Calculated properties

regular near-interface Si–Si bond in SiO<sub>2</sub>/Si(001) model 3, 1.5 Å into the Si from interface 1, at a site bonded to 1 O + 3 Si, Fermi level at the VBM of Si
functional: HISS
remark: one site in one model; not checked against measurements
formation energy from the neutral site as built (charge +2): 1.21 eV
formation energy from the neutral site as built (charge 0): 0.00 eV

normally bonded Si-Si pair near the interface between SiO<sub>2</sub> and the (001) face of Si<sub>0.75</sub>Ge<sub>0.25</sub> constrained to the Si in-plane lattice parameter, 1.4 Å into the Si0.75Ge0.25 from interface 1, at a site bonded to 1 O + 3 Si, Fermi level at the VBM of Si0.75Ge0.25
functional: hybrid DFT (HSE06)
remark: one site in one model; not checked against measurements
formation energy from the neutral site as built (charge +2): 1.68 eV
formation energy from the neutral site as built (charge 0): 0.00 eV

normally bonded Si-Si pair near the interface between SiO<sub>2</sub> and the (001) face of Si<sub>0.5</sub>Ge<sub>0.5</sub> constrained to the Si in-plane lattice parameter, 1.4 Å into the Si0.5Ge0.5 from interface 1, at a site bonded to 1 Ge + 1 O + 2 Si, Fermi level at the VBM of Si0.5Ge0.5
functional: DFT (r2SCAN)
remark: one site in one model; not checked against measurements
formation energy from the neutral site as built (charge +2): 2.54 eV
formation energy from the neutral site as built (charge 0): -0.05 eV
formation energy from the neutral site as built (charge -1): 0.53 eV